Within DFT (PBEsol), tetragonal Sr2Pd4ZnGe3 in P-4m2 is found to have a ΔH_f of -0.70 eV per atom.
Within SevenNet-0 (machine-learned potential), rhombohedral Li3VSSe3 in R3m is found to have a ΔH_f of -1.01 eV per atom.